DFT results

crystal  symmetry  method  result
Nb6RhPd  Pm-3  r²SCAN  plasma frequency 2.72 eV; rms Fermi velocity 2.41 ×10⁵ m/s; resistivity times mean free path 18.2 ×10⁻¹⁶ Ω m²
Y2Co3NiAs4  P-4m2  r²SCAN  plasma frequency 3.76 eV; rms Fermi velocity 4.73 ×10⁵ m/s; resistivity times mean free path 17.4 ×10⁻¹⁶ Ω m²; lowest plasma frequency 1.77 eV; highest plasma frequency 4.43 eV; resistivity times mean free path along best axis 12.6 ×10⁻¹⁶ Ω m²
Hf6MnTe2  P-62m  r²SCAN  plasma frequency 2.81 eV; rms Fermi velocity 3.64 ×10⁵ m/s; resistivity times mean free path 24.2 ×10⁻¹⁶ Ω m²; lowest plasma frequency 1.44 eV; highest plasma frequency 4.43 eV; resistivity times mean free path along best axis 9.99 ×10⁻¹⁶ Ω m²
Co2Ni4Rh3  P-1  r²SCAN  plasma frequency 4.30 eV; rms Fermi velocity 3.08 ×10⁵ m/s; resistivity times mean free path 11.6 ×10⁻¹⁶ Ω m²; lowest plasma frequency 4.04 eV; highest plasma frequency 4.52 eV; resistivity times mean free path along best axis 10.8 ×10⁻¹⁶ Ω m²
La3YMg4  P4/mmm  r²SCAN  plasma frequency 2.57 eV; rms Fermi velocity 3.07 ×10⁵ m/s; resistivity times mean free path 25.7 ×10⁻¹⁶ Ω m²; lowest plasma frequency 1.93 eV; highest plasma frequency 2.83 eV; resistivity times mean free path along best axis 20.4 ×10⁻¹⁶ Ω m²
TaRh2Pt  P4/mmm  r²SCAN  plasma frequency 4.66 eV; rms Fermi velocity 4.23 ×10⁵ m/s; resistivity times mean free path 10.9 ×10⁻¹⁶ Ω m²; lowest plasma frequency 4.50 eV; highest plasma frequency 4.75 eV; resistivity times mean free path along best axis 10.5 ×10⁻¹⁶ Ω m²
Nb2Pt9Al  P4/mmm  r²SCAN  plasma frequency 2.43 eV; rms Fermi velocity 2.29 ×10⁵ m/s; resistivity times mean free path 21.4 ×10⁻¹⁶ Ω m²; lowest plasma frequency 1.70 eV; highest plasma frequency 2.72 eV; resistivity times mean free path along best axis 16.8 ×10⁻¹⁶ Ω m²
TiV2W  F-43m  r²SCAN  plasma frequency 4.48 eV; rms Fermi velocity 3.59 ×10⁵ m/s; resistivity times mean free path 9.68 ×10⁻¹⁶ Ω m²
Li2La2Ge3  Cmcm  r²SCAN  plasma frequency 1.64 eV; rms Fermi velocity 3.85 ×10⁵ m/s; resistivity times mean free path 75.9 ×10⁻¹⁶ Ω m²; lowest plasma frequency 1.09 eV; highest plasma frequency 1.90 eV; resistivity times mean free path along best axis 57.9 ×10⁻¹⁶ Ω m²
TaV  P63/mmc  r²SCAN  plasma frequency 2.12 eV; rms Fermi velocity 1.98 ×10⁵ m/s; resistivity times mean free path 26.4 ×10⁻¹⁶ Ω m²; lowest plasma frequency 1.92 eV; highest plasma frequency 2.21 eV; resistivity times mean free path along best axis 25.3 ×10⁻¹⁶ Ω m²
ScZrFe2Ge2C  Cm  r²SCAN  plasma frequency 2.30 eV; rms Fermi velocity 2.98 ×10⁵ m/s; resistivity times mean free path 29.3 ×10⁻¹⁶ Ω m²; lowest plasma frequency 2.06 eV; highest plasma frequency 2.47 eV; resistivity times mean free path along best axis 25.8 ×10⁻¹⁶ Ω m²
BaScGe  P4/nmm  r²SCAN  plasma frequency 1.88 eV; rms Fermi velocity 3.18 ×10⁵ m/s; resistivity times mean free path 46.1 ×10⁻¹⁶ Ω m²; lowest plasma frequency 1.81 eV; highest plasma frequency 1.92 eV; resistivity times mean free path along best axis 45.4 ×10⁻¹⁶ Ω m²